Computed values

ordered Al1.5Ga0.5Te5 [Cm, no. 8] by TM (remark: doubtful: it includes the strain energy of another functional's geometry) → energy of mixing from Ga2Te5 and Al2Te5 in the Cmc21 structure -0.186 meV/atom
ordered Al0.5Ga1.5Te5 [Cm, no. 8] by rev-vdW-DF2 → energy of mixing from Ga2Te5 and Al2Te5 in the Cmc21 structure 1.048 meV/atom